Calculated properties

α-Al2O3(0001) hydroxylated to 15.3 bridging OH/nm², reaction O-H* + Si(NCO)4 → O-Si(NCO)3* + HNCO (first ligand exchange), 1.37 nm² cell
functional: rev-vdW-DF2//r²SCAN+rVV10
remark: not checked against measurements
adsorption energy E_ads of the reactant (negative = exothermic): -0.83 eV
energy of reaction ΔE_r (reactants and products both separated): -0.59 eV
reaction energy from separated reactants to separated products at the most favorable site found: -0.99 eV
energy of the adsorbed products relative to the separated reactants, prior to desorption: -1.19 eV
desorption energy of the gas-phase product: 0.59 eV

β-Si3N4(0001) with 6.0 NH2 and 6.0 NH per nm², etch step (*N)2(*NH)SiH + H2O(g) → (*N)2SiH(OH)···*NH2 (H2O adding across the Si-N back bond (to *NH)), 1.50 nm² cell
functional: r²SCAN+rVV10
remark: not checked against measurements
adsorption energy E_ads before reaction (negative = exothermic): -0.62 eV

(2×1)-reconstructed Si(100) surface with each dimer atom capped by a single Cl, etch step Cl(g) → Cl (on the site's own Si), with the surface's Ge-Si parted (the first reaction of Cl• near the Si-Si back bond of (*Ge)(*Si)SiCl2; once the site has reacted with 1 Cl2; Ge in place of one of the site's Si neighbours), 1.18 nm² cell
functional: rev-vdW-DF2//r²SCAN+rVV10
remark: not checked against measurements; includes the strain of a crowded layer; without the halogen atom's spin-orbit coupling
adsorption energy E_ads before reaction (negative = exothermic): -0.57 eV
reaction energy from separated reactants to product: -2.51 eV

SiO2(101) (α-cristobalite, 4.9 single silanols/nm²), reaction O-SiH2(NHtBu)* + H2O2 → O-SiH(NHtBu)(OH)* + H2O (oxidant's insertion; following O-H* + SiH2(NHtBu)2 → O-SiH2(NHtBu)* + tBuNH2; the grafted Si is bonded to one O of the surface), 1.63 nm² cell
functional: r²SCAN+rVV10
remark: not checked against measurements
adsorption energy E_ads of the reactant (negative = exothermic): -0.76 eV
energy of reaction ΔE_r (reactants and products both separated): -4.76 eV
reaction energy from separated reactants to separated products at the most favorable site found: -4.97 eV
energy of the adsorbed products relative to the separated reactants, prior to desorption: -5.55 eV
desorption energy of the gas-phase product: 0.79 eV

Ge(111) with a full layer of H, one on each top Ge atom, etch step (*Ge)GeCl3 + H(g) → *Ge• + GeHCl3(g) (H• breaking the last Ge-Ge back bond), 1.25 nm² cell
functional: HSE06-D3(BJ)//r²SCAN+rVV10 with a CCSD(T) cluster correction
remark: not checked against measurements
E_ads before reaction (negative = bound): 0.00 eV

otherwise clean (110)-oriented AlAs surface, reaction H2(g) + Cl* → H* + HCl(g) (exchange with a surface group; the molecule's H atom bonds to the surface group's Cl atom, and the rest of the molecule stays on the surface) at a surface Al atom, a neighbouring As bears H, 1.36 nm² cell
functional: rev-vdW-DF2//r²SCAN+rVV10
remark: not checked against measurements
E_ads before reaction (negative = bound): -0.10 eV
E_rxn (separated products vs. separated reactants): 1.52 eV

LiF(100) slab, ligand transfer F* + Hacac → acac* + HF, which hands acac to a top Li atom (originally bonded to 5 F), 1.18 nm² cell
functional: r²SCAN+rVV10
remark: not checked against measurements
E_ads before reaction (negative = bound): -0.67 eV

clean GaAs(110) surface under −3.0% in-plane strain, reaction AsH3(g) → AsH2* + H* (dissociative adsorption; AsH2 goes to the Ga atom and H to the As atom) at two bonded surface atoms (bare Ga and bare As), 1.27 nm² cell
functional: rev-vdW-DF2//r²SCAN+rVV10
remark: not checked against measurements
E_ads before reaction (negative = bound): -0.49 eV
reaction energy relative to the separated reactants: -0.01 eV
product energy referenced to the separated reactants, at the energetically preferred site found: -0.54 eV

InF3(01-12) slab, ligand transfer F* + SnCl4 → Cl* + SnFCl3, which hands Cl to a top In atom (originally bonded to 6 F), 1.17 nm² cell
functional: r²SCAN+rVV10
remark: not checked against measurements
E_ads before reaction (negative = bound): -1.65 eV
reaction energy at infinite separation of both reactants and products: 0.01 eV
ΔE_rxn (separated reactants → adsorbed products, before desorption): -0.52 eV
product desorption energy: 0.53 eV

(2×2) reconstruction of clean InP(111)A, reaction Ga(C2H5)3(g) → Ga(C2H5)2* + C2H5* (dissociative adsorption; Ga(C2H5)2 goes to the P atom and C2H5 to the In atom) at two bonded surface atoms (bare In and bare P), 1.80 nm² cell
functional: ωB97M-V//r²SCAN+rVV10
remark: not checked against measurements
E_ads before reaction (negative = bound): -1.05 eV
reaction energy relative to the separated reactants: -1.59 eV

otherwise clean AlSb(110), reaction PH3(g) + CH3* → PH2* + CH4(g) (exchange with a surface group; the molecule's H atom bonds to the surface group's C atom, and the rest of the molecule stays on the surface) at a surface Al atom, a neighbouring Sb bears H, 1.61 nm² cell
functional: RPBE//r²SCAN+rVV10
remark: not checked against measurements
E_ads before reaction (negative = bound): -0.47 eV
E_rxn (separated products vs. separated reactants): -0.33 eV
ΔE_rxn from the separated reactants to the adsorbed products, prior to desorption: -0.18 eV
desorption energy of the gaseous product: -0.15 eV

hydroxylated monoclinic-phase ZrO2(-111) at 4.5 bridging OH per nm², reaction O-H* + Sn(NMe2)4 → O-Sn(NMe2)3* + HNMe2 (first ligand exchange), 1.33 nm² cell
functional: r²SCAN+rVV10
remark: not checked against measurements; includes a rearrangement of the surface
adsorption energy E_ads of the reactant (negative = exothermic): -2.30 eV

pristine Ni(100) surface, etch step SF6(g) → 2 F (each on 2 Ni) + SF4 (on 2 Ni), where the SF4 is held only through its F, with no bond from its S to the surface (SF6 breaking its S-F bond), 0.96 nm² cell
functional: rev-vdW-DF2//r²SCAN+rVV10
remark: not checked against measurements
E_ads before reaction (negative = bound): -0.18 eV
reaction energy from the separated reactants to the product: -2.60 eV

clean In2O3(111) slab with the bixbyite structure, ligand transfer O* + SOF2 → O-SOF* + F*, which hands F to a top In atom (originally bonded to 5 O), 1.78 nm² cell
functional: HSE06-D3(BJ)//r²SCAN+rVV10
remark: not checked against measurements; a ligand has nearly transferred in the adsorbed state
E_ads before reaction (negative = bound): -1.13 eV

β-ZrF4(100) with one added ZrF4 unit, ligand transfer F* + B(CH3)3 → CH3* + BF(CH3)2, which hands CH3 to the added Zr atom (originally bonded to 6 F), 1.54 nm² cell
functional: r²SCAN+rVV10
remark: not checked against measurements
E_ads before reaction (negative = bound): -0.34 eV
reaction energy at infinite separation of both reactants and products: 0.85 eV
ΔE_rxn (separated reactants → adsorbed products, before desorption): 0.15 eV
product desorption energy: 0.71 eV

otherwise clean (10-10)-oriented AlN surface, reaction GeH4(g) + NH2* → NH(GeH3)* + H2(g) (exchange with a surface group; the molecule's Ge atom gives one of its own H atoms to the leaving group, and takes the surface's) at a surface Al atom, a neighbouring N bears H, 1.23 nm² cell
functional: rev-vdW-DF2//r²SCAN+rVV10
remark: not checked against measurements; the reference surface relaxed to a lower form; the surface rearranged as it relaxed
E_ads before reaction (negative = bound): -0.48 eV
E_rxn (separated products vs. separated reactants): 0.29 eV
ΔE_rxn from the separated reactants to the adsorbed products, prior to desorption: 0.06 eV
desorption energy of the gaseous product: 0.23 eV

clean Si0.5Ge0.5(001)-(2×1) surface, pseudomorphically strained to Si (−2.0% strain), reaction Si2H6(g) → Si2H5* + H* (dissociative adsorption; Si2H5 goes to the Ge atom and H to the Si atom) at the two atoms of one dimer (bare Si and bare Ge), 2.36 nm² cell
functional: HSE06-D3(BJ)//r²SCAN+rVV10
remark: not checked against measurements; one random arrangement of the alloy
E_ads before reaction (negative = bound): -0.79 eV
reaction energy relative to the separated reactants: -2.33 eV

hydroxylated β-Ga2O3(010), with 5.8 terminal OH and 5.8 bridging OH per nm², reaction OH* + EtOH → OEt* + H2O (surface group's replacement), 1.37 nm² cell
functional: ωB97M-V//r²SCAN+rVV10
remark: not checked against measurements
E_ads before reaction (negative = bound): -1.10 eV
E_rxn (separated products vs. separated reactants): -0.11 eV
ΔE_rxn from the separated reactants to the adsorbed products, prior to desorption: -0.67 eV
desorption energy of the gaseous product: 0.56 eV

sixfold-coordinated site on ScF3(100), ligand transfer F* + Si(CH3)4 → CH3* + SiF(CH3)3, which hands CH3 to a top Sc atom (originally bonded to 6 F), 1.62 nm² cell
functional: rev-vdW-DF2//r²SCAN+rVV10
remark: not checked against measurements
E_ads before reaction (negative = bound): -0.71 eV
reaction energy at infinite separation of both reactants and products: 1.24 eV
ΔE_rxn (separated reactants → adsorbed products, before desorption): 0.57 eV
product desorption energy: 0.67 eV
E_rxn for the most stable form of the surface found, isolated reactants to isolated products: 1.04 eV

hydroxylated monoclinic-phase HfO2(001) at 7.6 bridging OH per nm², reaction O-H* + AlEt3 → O-AlEt2* + C2H6 (first ligand exchange), 1.06 nm² cell
functional: HSE06-D3(BJ)//r²SCAN+rVV10
remark: not checked against measurements
adsorption energy E_ads of the reactant (negative = exothermic): -2.08 eV
energy of reaction ΔE_r (reactants and products both separated): -2.49 eV
reaction energy from separated reactants to separated products at the most favorable site found: -3.52 eV
energy of the adsorbed products relative to the separated reactants, prior to desorption: -2.78 eV
desorption energy of the gas-phase product: 0.29 eV

clean β2(2×4) reconstruction of InAs(001), reaction AsH2C(CH3)3(g) → AsHC(CH3)3* + H* (dissociative adsorption; AsHC(CH3)3 goes to the In atom and H to the As atom) at a threefold atom at the trench's edge and the dimer atom that it bears (bare In and bare As), 2.96 nm² cell
functional: r²SCAN+rVV10
remark: not checked against measurements
E_ads before reaction (negative = bound): -1.02 eV
reaction energy relative to the separated reactants: -0.92 eV

clean GaAs(110), reaction AsH3(g) → AsH2* + H* (dissociative adsorption; AsH2 goes to the In atom and H to the As atom) at two bonded surface atoms (bare In and bare As), 1.35 nm² cell
functional: ωB97M-V//r²SCAN+rVV10
remark: not checked against measurements
E_ads before reaction (negative = bound): -0.67 eV
reaction energy relative to the separated reactants: -0.72 eV

HfF4(-111) slab, ligand transfer F* + HCl → Cl* + HF, which hands Cl to a top Hf atom (originally bonded to 6 F), 1.78 nm² cell
functional: r²SCAN+rVV10
remark: not checked against measurements
E_ads before reaction (negative = bound): -0.52 eV
reaction energy at infinite separation of both reactants and products: 0.22 eV
ΔE_rxn (separated reactants → adsorbed products, before desorption): -0.23 eV
product desorption energy: 0.44 eV

ZnF2(110) slab, ligand transfer F* + SOCl2 → Cl* + SOFCl, which hands Cl to a top Zn atom (originally bonded to 5 F), 1.65 nm² cell
functional: RPBE//r²SCAN+rVV10
remark: not checked against measurements
E_ads before reaction (negative = bound): 0.21 eV
reaction energy at infinite separation of both reactants and products: 0.06 eV
ΔE_rxn (separated reactants → adsorbed products, before desorption): 0.59 eV
product desorption energy: -0.53 eV
E_rxn for the most stable form of the surface found, isolated reactants to isolated products: -0.07 eV